heavily doped InGaZnO4 (R3m) in which 1.4×10²¹ niobium atoms per cm³ replace 11.1% of the zinc atoms, Ga and Zn on separate crystal planes, periodically arranged neutral dopants, cell fixed to the undoped r2SCAN one, spin-orbit interaction omitted by TASK on r2SCAN geometries (remark: the same calculation in HSE06 missed its lab check) => rise of the absorption edge (undoped host with as many electrons in rigid bands) 1.265 eV, optical effective mass (undoped host with as many electrons in rigid bands) 0.476 m_e, unscreened plasma energy (undoped host with as many electrons in rigid bands) 1.99 eV
GaAs (F-43m) with C on 3.12% of the As sites (6.9×10²⁰ cm⁻³), periodic array of neutral dopants, at the undoped r2SCAN lattice, no spin-orbit coupling by TASK on r2SCAN geometries (remark: the same calculation in HSE06 missed its lab check) => rise of the absorption edge (undoped host with as many holes in rigid bands) 0.421 eV, optical effective mass (undoped host with as many holes in rigid bands) 0.400 m_e, unscreened plasma energy (undoped host with as many holes in rigid bands) 1.54 eV
GaAs (F-43m) with Se on 6.25% of the As sites (1.4×10²¹ cm⁻³), periodic array of neutral dopants, at the undoped r2SCAN lattice, no spin-orbit coupling by LAK on r2SCAN geometries (remark: the same calculation in HSE06 missed its lab check; the sampled k-points may miss some valleys) => rise of the absorption edge (undoped host with as many electrons in jellium) 0.743 eV, optical effective mass (undoped host with as many electrons in jellium) 0.248 m_e, unscreened plasma energy (undoped host with as many electrons in jellium) 2.76 eV
crystalline GaAs (F-43m) containing 6.25 S_As impurities per hundred As sites (1.4×10²¹ cm⁻³), neutral dopants arranged periodically, fixed undoped r2SCAN cell, without spin-orbit interaction by r²SCAN (remark: the same calculation in HSE06 missed its lab check; the sampled k-points may miss some valleys) => rise of the absorption edge (undoped host with as many electrons in jellium) 0.943 eV, optical effective mass (undoped host with as many electrons in jellium) 0.233 m_e, unscreened plasma energy (undoped host with as many electrons in jellium) 2.85 eV
heavily doped InGaZnO4 (R3m) in which 1.4×10²¹ zirconium atoms per cm³ replace 11.1% of the gallium atoms, Ga and Zn on separate crystal planes, periodically arranged neutral dopants, cell fixed to the undoped r2SCAN one, spin-orbit interaction omitted by HSE06 on r2SCAN geometries (remark: this method missed its lab check) => rise of the absorption edge (undoped host with as many electrons in rigid bands) 1.341 eV, optical effective mass (undoped host with as many electrons in rigid bands) 0.455 m_e, unscreened plasma energy (undoped host with as many electrons in rigid bands) 2.03 eV
InAs (F-43m) with S replacing 3.12% of the As atoms (5.6×10²⁰ cm⁻³), neutral dopants in a periodic supercell, lattice constants fixed at the undoped r2SCAN+rVV10 values, without SOC by LAK on r2SCAN geometries (remark: the same calculation in HSE06 missed its lab check) => rise of the absorption edge (undoped host with as many electrons in rigid bands) 1.291 eV, optical effective mass (undoped host with as many electrons in rigid bands) 0.251 m_e, unscreened plasma energy (undoped host with as many electrons in rigid bands) 1.75 eV
heavily doped InGaZnO4 (R3m) in which 1.4×10²¹ hafnium atoms per cm³ replace 11.1% of the gallium atoms, Ga and Zn on separate crystal planes, periodically arranged neutral dopants, cell fixed to the undoped r2SCAN one, spin-orbit interaction omitted by r²SCAN (remark: the same calculation in HSE06 missed its lab check) => rise of the absorption edge (undoped host with as many electrons in rigid bands) 1.350 eV, optical effective mass (undoped host with as many electrons in rigid bands) 0.467 m_e, unscreened plasma energy (undoped host with as many electrons in rigid bands) 2.01 eV
C2/m β-Ga2O3 with 8.33% Si-for-Ga substitution (3.2×10²¹ dopants per cm³), r2SCAN cell dimensions of the dopant-free crystal, periodic neutral dopants on 4-coordinate sites with O ligands, spin-orbit effects excluded by HSE06 on r2SCAN geometries (remark: this method missed its lab check) => rise of the absorption edge (undoped host with as many electrons in rigid bands) 1.958 eV, optical effective mass (undoped host with as many electrons in rigid bands) 0.564 m_e, unscreened plasma energy (undoped host with as many electrons in rigid bands) 2.78 eV
ZnO (P63mc) with Mo on 2.08% of the Zn sites (8.8×10²⁰ cm⁻³), periodic array of neutral dopants, at the undoped r2SCAN lattice, no spin-orbit coupling by LAK on r2SCAN geometries (remark: the same calculation in HSE06 missed its lab check) => rise of the absorption edge (undoped host with as many electrons in rigid bands) 1.615 eV, optical effective mass (undoped host with as many electrons in rigid bands) 0.520 m_e, unscreened plasma energy (undoped host with as many electrons in rigid bands) 2.16 eV
GaAs (F-43m) with C on 3.7% of the As sites (8.1×10²⁰ cm⁻³), periodic array of neutral dopants, at the undoped r2SCAN lattice, no spin-orbit coupling by r²SCAN (remark: the same calculation in HSE06 missed its lab check) => rise of the absorption edge 0.225 eV, optical effective mass of the holes 0.426 m_e, unscreened plasma energy 1.62 eV
Ge (Fd-3m) doped with 1.56 at.% substitutional P (6.8×10²⁰ cm⁻³), periodic neutral impurities, r2SCAN lattice of the undoped host, spin-orbit coupling neglected, conduction band minimum taken at the L point by r²SCAN (remark: the same calculation in HSE06 missed its lab check) => rise of the absorption edge (undoped host with as many electrons in rigid bands) 0.504 eV, optical effective mass (undoped host with as many electrons in rigid bands) 0.167 m_e, unscreened plasma energy (undoped host with as many electrons in rigid bands) 2.37 eV
Al-doped Ge (Fd-3m, 3.12 at.% substitutional Al, 1.4×10²¹ cm⁻³), periodic neutral impurities, r2SCAN lattice of the undoped host, spin-orbit coupling neglected, conduction band minimum taken at the L point by TASK on r2SCAN geometries (remark: the same calculation in HSE06 missed its lab check) => rise of the absorption edge (undoped host with as many holes in jellium) 0.988 eV, optical effective mass (undoped host with as many holes in jellium) 0.299 m_e, unscreened plasma energy (undoped host with as many holes in jellium) 2.51 eV
heavily doped InGaZnO4 (R3m) in which 1.4×10²¹ aluminum atoms per cm³ replace 11.1% of the zinc atoms, Ga and Zn on separate crystal planes, periodically arranged neutral dopants, cell fixed to the undoped r2SCAN one, spin-orbit interaction omitted by r²SCAN (remark: the same calculation in HSE06 missed its lab check) => rise of the absorption edge (undoped host with as many electrons in rigid bands) 1.350 eV, optical effective mass (undoped host with as many electrons in rigid bands) 0.467 m_e, unscreened plasma energy (undoped host with as many electrons in rigid bands) 2.01 eV
heavily Al-doped ZnO (P6₃mc) at a doping level of 8.8×10²⁰ cm⁻³ (2.08% of Zn replaced), neutral dopants arranged periodically, fixed undoped r2SCAN cell, without spin-orbit interaction by LAK on r2SCAN geometries (remark: the same calculation in HSE06 missed its lab check) => rise of the absorption edge (undoped host with as many electrons in rigid bands) 1.140 eV, optical effective mass (undoped host with as many electrons in rigid bands) 0.438 m_e, unscreened plasma energy (undoped host with as many electrons in rigid bands) 1.67 eV
GaN (P63mc) at a doping level of 1.2×10²¹ cm⁻³ (2.78% substitution of N by S), neutral dopants arranged periodically, fixed undoped r2SCAN cell, without spin-orbit interaction by r²SCAN (remark: the same calculation in HSE06 missed its lab check) => rise of the absorption edge (undoped host with as many electrons in rigid bands) 1.526 eV, optical effective mass (undoped host with as many electrons in rigid bands) 0.463 m_e, unscreened plasma energy (undoped host with as many electrons in rigid bands) 1.91 eV
GaAs (F-43m) with Mg replacing 3.7% of the Ga atoms (8.1×10²⁰ cm⁻³), neutral dopants arranged periodically, fixed undoped r2SCAN cell, without spin-orbit interaction by HSE06 on r2SCAN geometries (remark: this method missed its lab check) => rise of the absorption edge 0.445 eV, optical effective mass of the holes 0.425 m_e, unscreened plasma energy 1.63 eV
crystalline GaAs (F-43m) containing 6.25 Si_Ga impurities per hundred Ga sites (1.4×10²¹ cm⁻³), neutral dopants arranged periodically, fixed undoped r2SCAN cell, without spin-orbit interaction by HSE06 on r2SCAN geometries (remark: this method missed its lab check) => rise of the absorption edge (undoped host with as many electrons in rigid bands) 0.907 eV, optical effective mass (undoped host with as many electrons in rigid bands) 0.235 m_e, unscreened plasma energy (undoped host with as many electrons in rigid bands) 2.84 eV
In-site-doped In2O3 (Ia-3) with [W]/([W] + [In]) = 3.12% (9.5×10²⁰ cm⁻³), neutral dopant in a periodic supercell, site coordinated by 6 O, undoped r2SCAN lattice parameters, site symmetry 2, without SOC by TASK on r2SCAN geometries (remark: the same calculation in HSE06 missed its lab check; another form is close in energy, and other methods may prefer it) => rise of the absorption edge (undoped host with as many electrons in rigid bands) 1.128 eV, optical effective mass (undoped host with as many electrons in rigid bands) 0.397 m_e, unscreened plasma energy (undoped host with as many electrons in rigid bands) 1.82 eV
InAs (F-43m) with C replacing 3.12% of the As atoms (5.6×10²⁰ cm⁻³), neutral dopants in a periodic supercell, lattice constants fixed at the undoped r2SCAN+rVV10 values, without SOC by LAK on r2SCAN geometries (remark: the same calculation in HSE06 missed its lab check) => rise of the absorption edge (undoped host with as many holes in rigid bands) 0.353 eV, optical effective mass (undoped host with as many holes in rigid bands) 0.490 m_e, unscreened plasma energy (undoped host with as many holes in rigid bands) 1.25 eV
InAs (F-43m) with Ge replacing 3.12% of the As atoms (5.6×10²⁰ cm⁻³), neutral dopants in a periodic supercell, lattice constants fixed at the undoped r2SCAN+rVV10 values, without SOC by TASK on r2SCAN geometries (remark: the same calculation in HSE06 missed its lab check) => rise of the absorption edge 0.308 eV, optical effective mass of the holes 0.457 m_e, unscreened plasma energy 1.30 eV
β-Ga2O3 (C2/m) with Ge on 4.17% of the Ga sites (1.6×10²¹ cm⁻³), periodic array of neutral dopants, site beside 4 O, at the undoped r2SCAN lattice, site symmetry m, no spin-orbit coupling by LAK on r2SCAN geometries (remark: the same calculation in HSE06 missed its lab check; another form is close in energy, and other methods may prefer it) => rise of the absorption edge (undoped host with as many electrons in rigid bands) 1.350 eV, optical effective mass (undoped host with as many electrons in rigid bands) 0.483 m_e, unscreened plasma energy (undoped host with as many electrons in rigid bands) 2.13 eV
β-Ga2O3 (space group C2/m) doped with 6.3×10²⁰ cm⁻³ H substituting for 1.11% of the O, r2SCAN cell dimensions of the dopant-free crystal, periodic neutral dopants, site 3-fold coordinated by Ga (1 of these tetrahedral), local point group m, spin-orbit effects excluded by TASK on r2SCAN geometries (remark: the same calculation in HSE06 missed its lab check; another form is close in energy, and other methods may prefer it) => rise of the absorption edge (undoped host with as many electrons in rigid bands) 0.781 eV, optical effective mass (undoped host with as many electrons in rigid bands) 0.406 m_e, unscreened plasma energy (undoped host with as many electrons in rigid bands) 1.47 eV
InP (F-43m) with Cd replacing 3.7% of the In atoms (7.3×10²⁰ cm⁻³), neutral dopants in a periodic supercell, lattice constants fixed at the undoped r2SCAN+rVV10 values, without SOC by LAK on r2SCAN geometries (remark: the same calculation in HSE06 missed its lab check) => rise of the absorption edge (undoped host with as many holes in rigid bands) 0.347 eV, optical effective mass (undoped host with as many holes in rigid bands) 0.555 m_e, unscreened plasma energy (undoped host with as many holes in rigid bands) 1.34 eV
GaAs (F-43m) with Si on 3.7% of the As sites (8.1×10²⁰ cm⁻³), periodic array of neutral dopants, at the undoped r2SCAN lattice, no spin-orbit coupling by TASK on r2SCAN geometries (remark: the same calculation in HSE06 missed its lab check) => rise of the absorption edge (undoped host with as many holes in rigid bands) 0.465 eV, optical effective mass (undoped host with as many holes in rigid bands) 0.404 m_e, unscreened plasma energy (undoped host with as many holes in rigid bands) 1.67 eV